Compound & Space group & Method & Result \\
\hline
Al$_{4}$B$_{2}$CoO$_{10}$ & P2$_{1}$/c, #14 & r2SCAN+U & ⟨μ$_{spin}$(Co)⟩ including induced moments 3 μB \\
Ag$_{2}$BaNb$_{2}$O$_{7}$ & Imm2, #44 & r2SCAN shifted to the HSE06 gap & n$_{a}$(589 nm) 2.31; real part of the refractive index for E ∥ b at 589 nm 2.40; real part of the refractive index for E ∥ c at 589 nm 2.24 \\
BiC$_{2}$Hf$_{4}$P & P$\bar{6}$m2, #187 & r2SCAN & bare conduction-electron plasma energy E$_{p}$ 3.92 eV; lowest principal unscreened plasma frequency 1.64 eV; energy of the lowest-lying plasmon 19.63 eV; plasmonic FOM (−Re ε/Im ε) at 633 nm 0.17; opaque-surface solar absorptance α$_{sol}$ 42 %; T$_{vis}$ of a 10 nm film 29 % \\
Mg$_{4}$Ni$_{5}$Sn$_{6}$ & R3m, #160 & r2SCAN & D(E$_{F}$) 0.46 per eV per atom \\